harmonic transition-state theory on RPBE//rev-vdW-DF2 predicts that the reaction MoOBr* → MoBr* + O* on Mo(110) (remark: further bonds break past the saddle) has a log10(k$_1$/s⁻¹), forward step, T = 200 °C of 8.1, a log10(k$_1$/s⁻¹), forward step, T = 300 °C of 8.9, a log10(k$_1$/s⁻¹), forward step, T = 400 °C of 9.4 and a log₁₀(k_−1/s⁻¹), reverse step, per site with θ = 1 for each reacting adsorbate, T = 300 °C of 7.7.
r2SCAN on r2SCAN+rVV10 geometries predicts that an O atom (in C6H15O3Si; bonded to C and Si; accepting an H bond from O; one of 3 alike) of the adsorbed product of the step O-H* + Si(OEt)4 → O-Si(OEt)3* + EtOH on (101)-oriented α-cristobalite SiO$_2$ with a single-silanol surface concentration of 4.9 × 10¹⁴ cm⁻² (coverage 0.61 × 10¹⁴ cm⁻²) (remark: the product may have lower forms) has a Bader atomic charge q(O) in the electronic ground state of -1.39 e, a net Bader charge of the core-ionized oxygen atom, core-hole charge included of -0.79 e, a core-hole-induced increase in the adsorbate's Bader electron count (overestimates CT) of 0.11 and an initial-state ΔBE(O 1s) range across like atoms (max − min) of 0.39 eV.
r2SCAN+rVV10//rev-vdW-DF2 gives the surface reaction BHN(C(CH$_3$)(NCH$_3$))(CH$_3$)(ads) → Me-amd(ads) + BH(ads) on Rh(111) (Me-amd: N,N'-dimethylacetamidinate) (remark: not checked against measurements; the slab's lower magnetic state isn't used) a ΔE$_{rxn}$ (species adsorbed separately) of 0.44 eV.
HSE06-D3(BJ)//r2SCAN+rVV10 predicts that the reaction O-H* + SiMe3(NMe2) → O-SiMe3* + HNMe2 (SiMe3(NMe2) = (dimethylamino)trimethylsilane) on amorphous InGaZnO$_4$ surface with an OH density of 6.9 nm⁻² (in-plane cell area 1.16 nm²) (remark: r2SCAN+rVV10 missed its lab check on barriers; one patch of a glass that a learned potential made; the slab has a lower form) has an activation energy from the adsorbed state of 0.68 eV and a TS energy relative to separated reactants of -0.40 eV.
B2GP-PLYP-D3(BJ)//ωB97X-D3(BJ) predicts that the gas-phase ion-pair formation e⁻ + BMeEt → BEt⁺ (rearranged) + CH3⁻ + e⁻ (remark: not checked against measurements) has a thermochemical threshold at 0 K of 11.72 eV.
LDA on r2SCAN+rVV10 geometries gives La_Hf–V_O pair at the 180° (010) DW in polar o-phase Hf$_{0.5}$Zr$_{0.5}$O$_2$ (Pca2_1) (wall retaining the tetragonal pattern and polar-layer alignment and moving with O kept inside its cation tetrahedron, layer-by-layer cation order along [001], q = +1, defect at reduced coordinates (0, 0, 0) and (0.25, -0.25, 0.25) of the nonpolar parent structure, 3-fold oxygen site, 53 Å² of wall per defect) (remark: not checked against measurements) a barrier to domain-wall motion in the defect-free reference, same wall area of 0.080 eV.
DFT-r2SCAN predicts that tetragonal (P42/nmc) ZrO$_2$ co-doped with 3.12 at.% Lu and 3.12 at.% Nb (cation basis) (no applied stress, one SQS realization with cell contents Zr$_{30}$LuNbO$_{64}$) (remark: the same calculation in r2SCAN+rVV10 missed its lab check) has a ΔE vs. Pca2_1 of 25.8 meV per formula unit.
HSE06-D3(BJ)//r2SCAN+rVV10 gives the reaction CH3* + H* → CH4(g) (recombinative desorption) at two bonded surface atoms (Si-CH3 and C-H) on otherwise H-covered 4H-SiC(11-20) (1.07 nm² cell) (remark: r2SCAN+rVV10 missed its lab check on barriers) an activation energy of 3.49 eV and a ΔE‡_rev (adsorbed products) of 0.87 eV.
harmonic transition-state theory on rev-vdW-DF2 gives the bond scission of adsorbed BF$_3$ that gives BF$_2$* and F* on iridium (111) (remark: this method missed its lab check on barriers) a log10(k$_1$/s⁻¹), forward step, T = 200 °C of 3.0, a log10(k$_1$/s⁻¹), forward step, T = 300 °C of 4.4, a log10(k$_1$/s⁻¹), forward step, T = 400 °C of 5.4, a log₁₀(k_−1/s⁻¹), reverse step, per site with θ = 1 for each reacting adsorbate, T = 300 °C of 12.1 and a reactive sticking coefficient at 300 °C (log10) of -8.6.
rev-vdW-DF2 on r2SCAN+rVV10 geometries gives one H2O molecule on free-standing pristine monolayer 1H-MoS2 (remark: r2SCAN+rVV10 missed its lab check on the few such cases measured) a physisorption energy (negative if bound) of -0.135 eV.
ωB97M-V//r2SCAN+rVV10 gives the reaction [C2H5O]* + Ru(tmm)(CO)3 → [C2H5O]Ru(tmm)(CO)2* + CO (Ru(tmm)(CO)3 = tricarbonyl(trimethylenemethane)ruthenium) at a full inhibitor layer of ethanol (bound by EtOH + OH* → C2H5O* + H2O; 5.9 per nm²), less one molecule per cell, on amorphous HfO2 with 6.7 OH per nm² (1.19 nm² cell) (remark: not checked against measurements; one patch of a glass that a learned potential made) a reaction energy before product desorption, relative to the separated reactants of 1.26 eV and an overall reaction energy, separated reactants to separated products of 1.66 eV.
optB88-vdW//rev-vdW-DF2 predicts that W(110) with adsorbed cyclo-CCHCHCHCHCH (remark: the same calculation in rev-vdW-DF2 missed its lab check) has a formation energy relative to CH$_4$(g) and H$_2$(g) of 4.64 eV.
PBE0-D3(BJ) gives gaseous InMe2(nBu) a shortest In-C distance, centre to ligand of 2.164 Å, a d$_{max}$(In-C), center to ligand of 2.178 Å, an IAO net atomic charge on the central indium atom of 0.97 e and a QTAIM atomic charge q(In) at the central atom of 1.22 e.
ωB97M-V//ωB97X-D3(BJ) predicts that gaseous TiCp2Me2 (name: bis(cyclopentadienyl)dimethyltitanium) has a titanium 3d content of the orbital containing the added electron in the relaxed negative ion of 84 %, a carbon 2p content of the orbital containing the added electron in the relaxed negative ion of 9 % and an RMS radius of the excess-electron orbital in the relaxed anion of 1.4 Å.
PBEsol on HSE06 geometries gives Rh at an interstitial site in silicon (charge 0, spin 1/2, about C2v symmetry, nucleus: Si with 4 Si at 2.34 to 2.36 Å, 4.84 Å from the atom with the most spin, mean of 2 alike) (remark: not a gapped ground state in this method; sensitive to the k-mesh) a spin density integrated over the atom's Voronoi cell of 0.002 electrons.
DFT-HSE06 predicts that Si in place of C close to the boundary between the SiO$_2$ film and the 4H-SiC(1$\bar{1}$00) substrate (layer: amorphous SiO$_2$, distance from interface 1: 0.2 Å, bonded atoms: 1 O + 3 Si) (remark: one site in one model; one charge is only metastable; this method missed its lab check) has a Fermi level above the 4H-SiC VBM at which charge states 0 and -1 have equal formation energy of 3.64 eV, an E$_{CBM}$ − ε(0/-1) in 4H-SiC of -0.50 eV, a Fermi level above the amorphous SiO$_2$ VBM at which charge states 0 and -1 have equal formation energy of 5.79 eV, a trap depth below the conduction band of amorphous SiO$_2$, 0/-1 transition of 1.68 eV, a Fermi level above the 4H-SiC VBM at which charge states -1 and -2 have equal formation energy of 4.00 eV and an E$_{CBM}$ − ε(-1/-2) in 4H-SiC of -0.86 eV.